{"compound": "NaIn2Se2", "space_group": "R-3m", "method": "r²SCAN+rVV10", "V/N [Å³/atom]": 25.0}
{"compound": "orthorhombic WCrO4", "space_group": "Cmmm", "system": "temperature: 300, mass of: Cr, mass: 184.0", "method": "Boltzmann equation in r²SCAN+U, with Cr's mass set to 184", "remark": "without scattering by spins", "average lattice thermal conductivity at 300 K (BTE, r2SCAN+U) with the atomic mass of one element changed [W/m-K]": 42.57, "lattice thermal conductivity along the most conductive direction at 300 K from the Boltzmann transport equation (r2SCAN+U, atomic mass of one element changed) [W/m-K]": 60.88, "κ_lat along the lowest-conductivity axis (T = 300 K, BTE, r²SCAN+U, mass of one atomic species changed) [W/m-K]": 32.42, "lattice thermal conductivity anisotropy ratio κ_max/κ_min at 300 K (BTE, r2SCAN+U, one element's mass changed)": 1.88, "r2SCAN+U BTE mean phonon thermal conductivity κ_ph at 300 K with no isotope disorder and the mass of one element substituted [W/m-K]": 43.45, "lattice thermal conductivity along the a axis at 300 K from the Boltzmann transport equation using r²SCAN+U, with the mass of one element altered [W/m-K]": 34.40}